At the DFT-PBEsol level, Na₄Be₄AsP₃ (I4mm) shows a heat of formation of -0.44 eV/atom.